Simulation summary

compound, space group, case, functional, result
La₂ZnO₄, C2/m, "O-site S (site 4 of 4), 2.5% S", HSE06, computed maximum bandgap in the neighbourhood of the Fermi energy 4.293 eV; computed gap between the highest occupied and lowest unoccupied levels 4.293 eV
Hf₂Sn, -, "slab model of the (001) surface, about 14 Å thick, with Nb for the outermost Hf", PBEsol, mean nearest-neighbour distance 2.878 Å; geometric thickness (center to center of the outermost atoms) 12.12 Å; substituent–host nearest-neighbor distance in the film 2.793 Å